First-principles data

Formula & Symmetry & System & Functional & Surface energy per unit area [J m-2] \\
\hline
Zn(NO3)2 & Pa-3 & (111) surface & r²SCAN & 0.21 \\
Zr2NbGe2 & Immm & (321) surface & r²SCAN & 1.61 \\